Computed values

crystal & space group & system & functional & remark & substitutional energy [eV] \\
\hline
Rh$_3$NiAl$_4$ & P4/mmm & $\mathrm{Ir_{Rh}}$ center (14-fold site), 1 in 12 & r²SCAN & - & 0.23 \\
AgCu$_2$GaS$_4$ & I$\bar{4}$2m & $\mathrm{Cl_{S}}$ center, 1 in 16 & GGA-PBEsol & - & -0.59 \\
defect chalcopyrite zinc gallium selenide & I$\bar{4}$ & $\mathrm{Cd_{Zn}}$ center, 1 in 5 & HSE & - & 0.24 \\
stannite Cu2ZnGeSe4 & I-42m & Sb substituting for Ge, 1 in 4 & rVV10 & doubtful: it includes the strain energy of another functional's geometry & 0.73 \\